Computed values

When the reaction acetone → acetone* (bound by its C and its O) on amorphous HfO2 with 6.7 OH per nm² (1.19 nm² cell) is calculated with r²SCAN+rVV10 (remark: not checked against measurements; one patch of a glass that a learned potential made), the ΔE_rxn (separated reactants → adsorbed products) is -0.65 eV.

When the reaction RuCpEt(CO)2 → Ru(C5H5)Et(CO)* + CO (RuCpEt(CO)2 = dicarbonyl(cyclopentadienyl)(ethyl)ruthenium) at a full inhibitor layer of bis(dimethylamino)dimethylsilane (bound by SiMe2(NMe2)2 + H* → SiC4H12N* + C2H7N; 2.1 per nm²) on amorphous SiO2 with 4.1×10¹⁴ OH/cm² (1.45 nm² cell) is calculated with HSE06-D3(BJ)//r²SCAN+rVV10 (remark: not checked against measurements; one patch of a glass that a learned potential made; the slab has a lower form), the ΔE_rxn (separated reactants → adsorbed products) is 1.85 eV and the reaction energy from the separated reactants to the separated products is 2.03 eV.

We ran optB88-vdW//r²SCAN+rVV10 on the reaction Ru(cymene)(chd·H)* + H2 → Ru(chd·H)(H2)* + cymene (with the co-reactant's H-H bond parted) on O-Ru(cymene)(chd·H)*-decorated amorphous TiO2 (4.1 OH per nm²), made by O-H* + Ru(cymene)(chd) → O-Ru(cymene)(chd·H)* (1.46 nm² cell) (remark: not checked against measurements; one patch of a glass that a learned potential made) and found that its ΔE_rxn (separated reactants → adsorbed products) is 0.46 eV, its reaction energy from the separated reactants to the separated products is 1.63 eV and its desorption energy of the gaseous by-product is 1.17 eV.

We ran optB88-vdW//r²SCAN+rVV10 on the reaction Ru(tmm)(CO)3 → Ru(tmm)(CO)2* + CO (Ru(tmm)(CO)3 = tricarbonyl(trimethylenemethane)ruthenium) at a full inhibitor layer of aniline (bound by aniline + OH* → C6H6N* + H2O; 2.7 per nm²), less one molecule per cell, on OH-terminated a-MoO3 (4.1 OH/nm²) as a model for molybdenum native oxide (1.46 nm² cell) (remark: not checked against measurements; a structure isn't fully relaxed; one patch of a glass that a learned potential made) and found that its ΔE_rxn (separated reactants → adsorbed products) is 0.08 eV and its reaction energy from the separated reactants to the separated products is 0.39 eV.

When the reaction Ru(tmm)(CO)3 → C7H5O3Ru* + H* (by C-H scission; Ru(tmm)(CO)3 = tricarbonyl(trimethylenemethane)ruthenium) at a full inhibitor layer of butylphosphonic acid (bound by BuPO3H2 → PC4H10O3* + ½ H2; 5.4 per nm²), less one molecule per cell, on bare cobalt(0001) (1.47 nm² cell) is calculated with r²SCAN+rVV10 (remark: not checked against measurements; the inhibitors move aside, over an unknown barrier), the ΔE_rxn (separated reactants → adsorbed products) is 1.45 eV.

We ran HSE06-D3(BJ)//r²SCAN+rVV10 on the reaction O-H* + MoO2Cl2 → O-MoO2Cl* + HCl on Si0.5Ge0.5(100), with OH on each dimer's Si and H on its Ge, on alternate sides of the row (1.22 nm² cell) (remark: not checked against measurements; one random arrangement of the alloy) and found that its ΔE_rxn (separated reactants → adsorbed products) is -0.66 eV, its reaction energy from the separated reactants to the separated products is -0.55 eV and its desorption energy of the gaseous by-product is 0.11 eV.

When the reaction Hf(MeCp)2Me2 → C14H19Hf* + H* (by C-H scission; Hf(MeCp)2Me2 = dimethylbis(methylcyclopentadienyl)hafnium) at a full inhibitor layer of butanethiol (bound by BuSH → C4H9S* + ½ H2; 6.1 per nm²), less one molecule per cell, on bare copper(111) (1.48 nm² cell) is calculated with r²SCAN+rVV10 (remark: not checked against measurements; a product has no bond to the surface, and might desorb), the ΔE_rxn (separated reactants → adsorbed products) is 0.92 eV.

We ran rev-vdW-DF2//r²SCAN+rVV10 on the reaction Ru(EtCp)2 → C14H17Ru* + H* (by C-H scission; Ru(EtCp)2 = bis(ethylcyclopentadienyl)ruthenium) at a full inhibitor layer of butanethiol (bound by BuSH → C4H9S* + H*; 2.5 per nm²) on TiC (100), bare (1.21 nm² cell) (remark: not checked against measurements) and found that its ΔE_rxn (separated reactants → adsorbed products) is 0.74 eV.